r²SCAN+rVV10 predicts that a neutral C vacancy (site 2 of 2) in Nb4CP3 [P3m1] (48-atom cell) has a density of electronic states g(E) within roughly 0.4 eV on either side of the Fermi level of 0.504 states/eV per atom.
LDA gives a P atom occupying an O lattice site (site 2 of 6) in MgZn$_5$O$_6$ [P3m1] (1 in 18) a theoretical largest energy gap near the Fermi level of 0.349 eV and a theoretical gap between the highest occupied and lowest unoccupied levels of 0.000 eV.
PBEsol predicts that ilmenite-type lithium metatantalate has an average high-frequency dielectric constant of 4.226. Experimentally, LiTaO3 (R3c) has an electronic permittivity of 4.75 (single crystal, at 500 nm, along c, square of index near 500 nm, not long-wavelength limit).
PET-OMat-S (machine-learned potential) gives the (100) surface of TaNiAl$_2$ [I$\bar{4}$m2] (7.5 Å film) a surface energy of 1.75 J/m².
PBE gives a Ga atom occupying a Ge lattice site in GeSi$_3$ [R$\bar{3}$m] (1 in 8) a unit-cell parameter a of 3.907 Å, a c-axis length of 38.43 Å, a mean dopant-site bond length (CN = 4) of 2.406 Å and a relative variation of the volume per atom of 0.099 %.
PBEsol+D3(BJ) gives a neutral Se vacancy defect (next to 2 Bi and 4 Sb) in a sheet of BiSb$_3$Se$_3$Te$_3$ (20-atom cell) (remark: doubtful) an E$_{vac}$ − E$_{CBM}$ of 4.10 eV.
PBE predicts that Cu$_2$AlN$_2$I [I$\bar{4}$m2] has a density of electronic states g(E) within roughly 0.2 eV on either side of the Fermi level of 0.255 states/eV per atom.
vdW-DF-cx predicts that MoCrS$_4$ [P$\bar{6}$m2] has a theoretical largest energy gap near the Fermi level of 0.220 eV and a theoretical gap between the highest occupied and lowest unoccupied levels of 0.220 eV.
LAK predicts that TaNbRe$_2$Si$_8$ [P$\bar{1}$] has a density of electronic states g(E) within roughly 0.4 eV on either side of the Fermi level of 0.168 states/eV per atom.
PBEsol gives the (0001) surface of quartz (silicon(IV) oxide) [P3$_2$21] (9.1 Å film) a VBM depth below vacuum of 8.36 eV. When SiO2 (amorphous) is measured, the ionisation energy is 9.4 eV.
PBE predicts that an As atom occupying a Ge lattice site in Ge$_3$C$_5$ [P$\bar{4}$3m] (1 in 24) has a theoretical largest energy gap near the Fermi level of 1.044 eV and a theoretical gap between the highest occupied and lowest unoccupied levels of 0.000 eV.
PBE predicts that Ir$_2$ZnSi$_2$ [P$\bar{3}$m1] has a cell volume per atom of 15.2 Å^3/atom.